Calculated properties

* Na2PdSe2 in Cmc21: r²SCAN C44 17.7 GPa, C55 8.0 GPa, C66 13.0 GPa
* ordered Mg0.25Cd0.75Te in Amm2, no. 38: r²SCAN+SOC Seebeck coefficient α at 900 K without doping -493 μV K⁻¹
* Sr3Al2N4 in Pnna, no. 52: r²SCAN 0 K compliance matrix element S11 6.90 1/TPa, 0 K compliance matrix element S22 5.21 1/TPa, 0 K compliance matrix element S33 7.67 1/TPa, 0 K compliance matrix element S12 -1.41 1/TPa, 0 K compliance matrix element S13 -2.77 1/TPa, 0 K compliance matrix element S23 -0.19 1/TPa
* YAuTe2 in Cm, no. 8: r²SCAN+rVV10 and r²SCAN wavenumber ν̃ of the most intense IR line 142 cm^-1, integrated molar absorption coefficient of the strongest IR band 144 km/mol, total intensity of the IR-active modes 655 km/mol, frequency of the highest polar LO mode 189 cm^-1
* hafnium carbodiimide in Pbcn, no. 60, temperature: 300 K: r²SCAN phonon frequency at which cumulative κ_lat reaches 50% of the total 43 cm^-1, phonon frequency at which cumulative κ_lat reaches 90% of the total 179 cm^-1
* Ba3SrBi2O9 in P-3m1, no. 164, mobile electrons: r²SCAN+SOC (remark: The undoped crystal's own electrons and holes change the coefficient by 10 μV/K or more up to 10¹⁹ per cm³ at 900 K, and the second set's often at heavier doping and lower temperature too. Those values hang on the gap, and on giving electrons and holes the same relaxation time. r2SCAN usually makes a gap too narrow) 900 K Seebeck coefficient when doped to 1e+18 carriers per cubic centimeter -297 μV K⁻¹, 900 K Seebeck coefficient when doped to 1e+19 carriers per cubic centimeter -262 μV K⁻¹, 900 K Seebeck coefficient when doped to 1e+20 carriers per cubic centimeter -112 μV K⁻¹
* ordered ZnTe0.8Se0.2 in P3m1, no. 156: r²SCAN and r²SCAN+rVV10 static dielectric constant κ 10.0
* ordered Ba0.5Sr0.5CuO2 in Amm2, no. 38, temperature: 600 K: r²SCAN lattice thermal conductivity along the a axis 2.6 W/(m·K), κ_L along b 1.3 W/(m·K), c-axis lattice thermal conductivity 1.7 W/(m·K)